Calculated properties

DFT-r2SCAN predicts that Al2 Cu5 Mn1 (#123) has a states at the Fermi level of 0.26 per eV per atom.
r²SCAN+U shifted to the HSE06 gap predicts that iron(III) tellurite (#62) has a refractive index at 589 nm (along a) of 2.19, a refractive index at 589 nm (along b) of 2.25 and a refractive index at 589 nm (along c) of 2.17.
DFT-r2SCAN predicts that Ag1 Ga3 Pt12 (#123) has a nearest neighbours (Pt–Ga) of 2.72 Å, a nearest neighbours (Pt–Pt) of 2.75 Å and a nearest neighbours (Pt–Ag) of 2.78 Å.
DFT-r2SCAN gives Ce2Pt2Pb (P4/mbm) a states at the Fermi level of 0.94 per eV per atom.
DFT-r2SCAN predicts that C2 Cr3 Ga2 Ta1 (#156) has a states at the Fermi level of 0.24 per eV per atom.
r²SCAN+rVV10 gives Ba1 Bi1 Rh1 (#12) a mean interband ε2 from 800 to 2500 nm of 21.
DFT-HSE06 predicts that Pb4AsPCl2 (P2/m) has a calculated band gap of 0.00 eV.
DFT-r2SCAN gives Fe1 Hf1 Ir1 (#74) a volume of 15.6 Å³ per atom.
DFT-HSE06 predicts that Ce1 Na2 S4 U1 (#10) has a calculated least direct gap of 0.72 eV.
DFT-r2SCAN predicts that Hg1 In1 (#166) has an absorption of a small sphere in water (400 to 700 nm) of 11 μm²/μm³ and an absorption of a small sphere in water (700 to 1350 nm) of 1.7 μm²/μm³.
r²SCAN+rVV10 predicts that Ba6 Pd1 Se5 (#12) has a distance to the next valence band of 0.73 eV.
DFT-r2SCAN predicts that Ag8 Au3 (#12) has an energy of formation of -0.06 eV per atom.
DFT-r2SCAN predicts that Mg1 O6 Ru2 (#162) has a bulk over shear modulus of 1.96, a longitudinal sound speed of 6.26 km/s, a transverse sound speed of 3.45 km/s, a mean sound speed of 3.85 km/s, a Debye temperature of 516 K and a minimum lattice thermal conductivity of 1.5 W/(m K).
r²SCAN+rVV10 predicts that Ag1 Hf1 Rb1 S1 Se1 Te1 (#11) has a field gradient Vzz (Rb) of 2.82 ×10²¹ V/m², a field gradient's asymmetry (Rb) of 0.50, a quadrupole coupling size (Rb) of 9.10 MHz, a highest NQR line (Rb) of 4.73 MHz, a field gradient Vzz (Ag) of -0.60 ×10²¹ V/m² and a field gradient's asymmetry (Ag) of 0.27.
DFT-r2SCAN gives ordered Ba0.75Ca0.25Au (#123) an elastic constant (C11) of 62.5 GPa, an elastic constant (C12) of 26.7 GPa, an elastic constant (C13) of 26.6 GPa, an elastic constant (C33) of 71.1 GPa, an elastic constant (C44) of 13.7 GPa and an elastic constant (C66) of 17.3 GPa.
DFT-r2SCAN predicts that Li2O (Pnma) has a field gradient Vzz (O) of 0.41 ×10²¹ V/m², a field gradient's asymmetry (O) of 0.65, a quadrupole coupling size (O) of 0.252 MHz and a highest NQR line (O) of 0.071 MHz.